{"formula": "4H-SiC", "sg": "P63mc", "case": "Al-F pair (Al_Si–F_i), on the hexagonal site of Si, net spin 1 μB at charge -1 and 0 μB at charge -2", "xc": "HISS", "remark": "one charge is never the lowest (negative U); the pair isn't bound at some charges; such values missed their lab check", "Eem^vert (e⁻ capture, initial q = -1) [eV]": 0.92, "vertical excitation energy from the defect level to the CBM, initial charge state -2 [eV]": 3.10, "vertical emission energy for recombination of a valence band hole with the defect in charge state -2 [eV]": 0.58, "Franck-Condon photoionization energy for hole release from charge -1 [eV]": 2.76}
{"formula": "beta-Ga2O3", "sg": "C2/m", "case": "Pd on Ga's site, on the Ga site with 6 O neighbours at a mean 2.00 Å, net spin 0 μB at charge +1 and 1 μB at charge 0", "xc": "HISS", "remark": "such values missed their lab check", "Eem^vert (e⁻ capture, initial q = +1) [eV]": 1.24, "vertical excitation energy from the defect level to the CBM, initial charge state 0 [eV]": 3.96}
{"formula": "zinc-blende GaAs", "case": "S-vacancy pair (SAs–VAs), net spin 1 μB at charge +1 and 0 μB at charge 0", "xc": "DD-r²SCAN", "remark": "one charge is never the lowest (negative U); such values missed their lab check", "Eem^vert (e⁻ capture, initial q = +1) [eV]": 0.62, "Franck-Condon photoionization energy for hole release from charge +1 [eV]": 0.72}
{"formula": "wurtzite AlN", "sg": "P63mc", "case": "Tc on Al's site, net spin 4 μB at charge 0 and 5 μB at charge -1, in a metastable form at charge 0", "xc": "DD-r²SCAN", "remark": "such values missed their lab check", "Eem^vert (e⁻ capture, initial q = 0) [eV]": 1.76, "vertical excitation energy from the defect level to the CBM, initial charge state -1 [eV]": 3.65, "vertical emission energy for recombination of a valence band hole with the defect in charge state -1 [eV]": 3.00, "Franck-Condon photoionization energy for hole release from charge 0 [eV]": 4.89}
{"formula": "periclase (MgO)", "case": "Mg-site Pb (PbMg), net spin 1 μB at charge +1 and 0 μB at charge 0", "xc": "DD-r²SCAN", "remark": "such values missed their lab check", "Eem^vert (e⁻ capture, initial q = +1) [eV]": 3.08, "vertical excitation energy from the defect level to the CBM, initial charge state 0 [eV]": 5.65, "vertical emission energy for recombination of a valence band hole with the defect in charge state 0 [eV]": 2.97, "Franck-Condon photoionization energy for hole release from charge +1 [eV]": 5.55}
{"formula": "alpha-quartz SiO2", "case": "C-Li pair (C_O–Li_i), net spin 2 μB at charge +1 and 1 μB at charge 0, in a metastable form at charge 0", "xc": "HISS", "remark": "the pair isn't bound at some charges; such values missed their lab check", "Eem^vert (e⁻ capture, initial q = +1) [eV]": 3.33, "vertical excitation energy from the defect level to the CBM, initial charge state 0 [eV]": 6.10, "vertical emission energy for recombination of a valence band hole with the defect in charge state 0 [eV]": 2.87, "Franck-Condon photoionization energy for hole release from charge +1 [eV]": 5.65}
{"formula": "baddeleyite-type HfO2", "case": "Si-W pair (SiHf–WHf), net spin 2 μB at charge 0 and 1 μB at charge -1, in a metastable form at charge -1", "xc": "DD-r²SCAN", "remark": "such values missed their lab check", "Eem^vert (e⁻ capture, initial q = 0) [eV]": 0.09, "vertical excitation energy from the defect level to the CBM, initial charge state -1 [eV]": 2.06}
{"formula": "alpha-quartz GeO2", "sg": "P3121", "case": "O-site S (SO), net spin 0 μB at charge +2 and 1 μB at charge +1, in a metastable form at charge +1", "xc": "HSE06", "remark": "it has rearranged away from the named sites; the same atoms are lower as another defect; such energies were too low in their lab check", "Eem^vert (e⁻ capture, initial q = +2) [eV]": 0.91, "vertical excitation energy from the defect level to the CBM, initial charge state +1 [eV]": 4.21, "vertical emission energy for recombination of a valence band hole with the defect in charge state +1 [eV]": 1.37, "Franck-Condon photoionization energy for hole release from charge +2 [eV]": 4.67}